Computed values

Hf2Pt2SeS3Te4, two-dimensional crystal by PBE → energy of mixing from HfPtS2Te2 and HfPtSe2Te2 as such sheets -11.58 meV/atom
HfPtSeSTe2, two-dimensional crystal by rev-vdW-DF2 (remark: doubtful: it includes the strain energy of another functional's geometry) → energy of mixing from HfPtS2Te2 and HfPtSe2Te2 as such sheets -25.47 meV/atom